[DFT-LDA] Ga2InAlS6 (space group #146), uniaxial strain ε = -1.5% along [11-20]: total energy per atom referenced to zero strain = 1.481 meV atom⁻¹, uniaxial stress (tension positive) = -1.664 GPa
[SCAN] GaInAsSb (space group #25), (010)-plane biaxial strain: -0.75%: total energy per atom referenced to zero strain = 1.134 meV atom⁻¹, ⟨σ_∥⟩ (tension positive) = -0.759 GPa
[CHGNet 0.3.0 (machine-learned potential)] Al4NiCo3 (space group #146), uniaxial strain ε = -1.5% along [11-20]: total energy per atom referenced to zero strain = 1.064 meV atom⁻¹, uniaxial stress (tension positive) = -1.925 GPa
[PET-OMAD-S+D3(BJ) (machine-learned potential)] SiSe2 (space group Ibam), -1.2% uniaxial strain along [001]: total energy per atom referenced to zero strain = 1.163 meV atom⁻¹, uniaxial stress (tension positive) = -1.081 GPa